Within r²SCAN, Ba3Pd4P4 (Pmmm) is found to have a shear modulus G of 37 GPa and an E of 98 GPa.

C3 N2 Nb1 Ti4 (R-3m) was studied in r²SCAN, where its shear modulus G equals 207 GPa and its E equals 500 GPa.

Within r2SCAN, Reuss's bound at 300 K, Cr1 Mn2 O4 (C2/c) is found to have a r2SCAN Reuss-averaged bulk modulus at 300 K of 167.5 GPa.

Ba2 La2 O5 (C2/m) was studied in r²SCAN, where its magnetization M equals 0.00 μ_B/atom.

ScIn3N4 (Cm) was studied in r²SCAN, where its shear modulus G equals 52 GPa and its E equals 140 GPa.

Within r²SCAN, Hf15 O32 Re1 (P1) is found to have a volume per atom of 11.5 Å³/atom.

Sc6As2S (P-62m) was studied in r²SCAN, where its shear modulus G equals 64 GPa and its E equals 156 GPa.

Within r2SCAN+rVV10, Al4 Sr1 (100) (I4/mmm) is found to have a surface energy γ of 0.97 J/m2.

Within r²SCAN, the (112) surface of LaY2Ge4 (Immm) is found to have an E$_{vac}$ − E$_F$ of 3.73 eV.

CaZrP2 (R-3m) was studied in HSE, where its E$_{form}$ of the lowest-energy stoichiometric antisite pair equals 1.19 eV.

Hf15 Ir16 La8 Li1 (P-4m2) was studied in GGA-PBEsol, where its E$_{form}$ equals -0.73 eV per atom.

Within HSE, Hg1 S3 Sn1 (P2$_1$/m) is found to have a theoretical minimum direct energy gap of 1.21 eV and a theoretical fundamental gap including spin–orbit effects of 1.22 eV.

Within r²SCAN, S1 Sn3 Zr5 (10-11) (P6$_3$/mcm) is found to have an E$_{vac}$ − E$_F$ of 3.64 eV.

As3 Sb1 Te6 (Cm) was studied in GGA-PBEsol (remark: without spin-orbit coupling), where its theoretical E$_{gap}$ equals 0.13 eV.

Within r²SCAN, Hf1 Rh6 Sc5 (Cmmm) is found to have an E$_{form}$ of -1.05 eV per atom.

Within r2SCAN+rVV10, monoclinic SrBiO$_3$ (10-1) is found to have a surface energy γ of 0.90 J/m2.

Within GGA-PBEsol, Au1 Pd6 Zn1 (Fm-3m) is found to have a magnetization M of 0.00 μ_B/atom.

S2 Te1 Zn3 (Cc) was studied in DD-r2SCANH with spin-orbit coupling, where its E$_g$^dir − E$_g$ (DD-r2SCANH) equals 0.00 eV.

HfTa2Si6 (C222) was studied in r²SCAN, where its magnetization M equals 0.00 μ_B/atom.

Hf3 Ni7 (10-1) (P-1) (spin-unpolarized) was studied in r²SCAN, where its E$_{vac}$ − E$_F$ equals 4.31 eV.

Within r²SCAN, the (170) surface of LaNi2Si (Cmcm) (no spin) is found to have a surface energy γ of 1.34 J/m2.

Al4 W11 (001) (P-1) was studied in r²SCAN, where its E$_{vac}$ − E$_F$ equals 4.44 eV.

In the lab, CuAsS (lautite, Pna21) shows a density of 4.9 g/cm³. Within r2SCAN+rVV10, lautite (CuAsS) is found to have a mass density of 4.97 g/cm^3, a formation energy with respect to competing phases of -10 meV per atom, an atomization energy per atom of 3.66 eV per atom and a Fermi-level density of states of 0.02 per eV per atom.

Ag replacing Al ($\mathrm{Ag_{Al}}$) in Al3 Ga1 Sb4 (P-43m) was studied in the study of a defect (r2SCAN+rVV10, against HSE06's band edges), where its energy of formation of the defect with the Fermi energy at the gap centre, in the growth limit that favours it equals 1.47 eV.

Within r²SCAN, layered perovskite KLaTiO$_4$ is found to have a shear modulus G of 49 GPa and an E of 127 GPa.

Mg1 N5 Zr4 (001) (I4/m) was studied in RPBE, where its N adsorption energy (RPBE) equals 0.96 eV.

Au11 Sr3 (Immm) was studied in r2SCAN+rVV10, where its incompressibility equals 93 GPa.

Pd3 Se2 (10-11) (R32) was studied in r²SCAN, where its DFT-r2SCAN adsorption energy of atomic oxygen equals 2.152 eV, its E$_{ads}$ of OOH (r2SCAN) equals 4.12 eV and its E$_{ads}$(O) − E$_{ads}$(OOH) (r²SCAN) equals -1.97 eV.

Mg1 O4 Te1 (P2/c) (element: O, face: (1 1 -1)) was studied in r²SCAN, where its energy to create one oxygen vacancy on a crystal facet equals 0.43 eV.

Within r²SCAN, LiCo2S4 (Fd-3m) is found to have an incompressibility of 86 GPa.

Within r2SCAN+rVV10, S2 Sb1 (11-2) (C2/m) is found to have a surface energy γ of 0.40 J/m2.

Within HSE, Ga2 Ge1 H2 O6 (Pna2$_1$) is found to have a theoretical minimum direct energy gap of 4.86 eV.